First-principles data

compound & system & method & energy relative to the fcc structure [meV/atom] \\
\hline
bcc Ca & - & MEAM (force field) & 26.20 \\
2H-Ag & relaxed from hcp & MEAM (force field) & 4.61 \\